Computed values

| Crystal | Method | Remark | Bond-breaking enthalpy at 298 K [kJ/mol] |
|---|---|---|---|
| gas-phase reaction Co(CO)2(NO)(PEt3) → Co(CO)(NO)(PEt3) + CO | ωB97M(2)//PBE0-D3(BJ) | this method missed its lab check; the functionals disagree widely; far from the other functionals | 301.3 |